Compound, Symmetry, System, Functional, Remark, Result
KMgNiO6I, "P312, trigonal", +2.4% biaxial strain in the (0001) plane, r2SCAN, -, highest spin magnetic moment among all atomic sites 1.658 μ_B; strain-induced change in total energy 13.06 meV per atom; mean in-plane stress σ∥ (positive = tensile) 5.853 GPa
Co3Ag3Sn2, "Pmm2, orthorhombic", -1% biaxial strain in the (100) plane, PBE, "doubtful: the k-mesh, or the interpolation on it, may be too coarse", highest spin magnetic moment among all atomic sites 1.564 μ_B
sodium chromite, "C2/m, monoclinic", -1.5% biaxial strain in the (001) plane, PBE+U, -, highest spin magnetic moment among all atomic sites 2.772 μ_B
MnZnOS, "P3m1, trigonal", "-2.25% uniaxial strain along [0001], other dimensions held", PBE+U, -, highest spin magnetic moment among all atomic sites 4.506 μ_B
manganese selenide, -, "sheet, on the lattice of FeSe", PBE, -, highest spin magnetic moment among all atomic sites 1.541 μ_B
BiMnSe3, C2/m, on the lattice of BiMnS3, r2SCAN+rVV10, -, highest spin magnetic moment among all atomic sites 3.044 μ_B
Na2CoV2O7, "P-421m, tetragonal", -, r2SCAN, -, highest spin magnetic moment among all atomic sites 2.620 μ_B
MoReTe4, P-6m2, at 3 GPa, HSEsol, -, highest spin magnetic moment among all atomic sites 0.915 μ_B
MnNi2Cu, Cmmm, +0.5% uniaxial strain along [100], LDA, -, "highest spin magnetic moment among all atomic sites 2.613 μ_B; strain-induced change in total energy 0.186 meV per atom; uniaxial stress (+ tensile, − compressive) 1.089 GPa"
MgCoGe2O6, C2/c, -, PBE+U, -, highest spin magnetic moment among all atomic sites 2.740 μ_B
VW2NbS8, "P3m1, trigonal", +2.25% biaxial strain in the (0001) plane, PBE+D3(BJ), -, highest spin magnetic moment among all atomic sites 0.815 μ_B; strain-induced change in total energy 13.89 meV per atom; mean in-plane stress σ∥ (positive = tensile) 5.629 GPa
NaCoAs3O9, "Cc, monoclinic", -, PBE+U, -, highest spin magnetic moment among all atomic sites 2.750 μ_B
MnFeP2Se6, -, sheet, r2SCAN, -, highest spin magnetic moment among all atomic sites 4.409 μ_B
CuZrWO6, "P42nm, tetragonal", +2% biaxial strain in the (110) plane, LDA+U, -, highest spin magnetic moment among all atomic sites 0.774 μ_B
Sb2Sr2ZnFe2O8, "I4/mmm, tetragonal", -, r2SCAN+rVV10, -, highest spin magnetic moment among all atomic sites 2.860 μ_B
La2FeAlO6, "R-3, rhombohedral", -, r2SCAN+rVV10, not the ground state, highest spin magnetic moment among all atomic sites 3.934 μ_B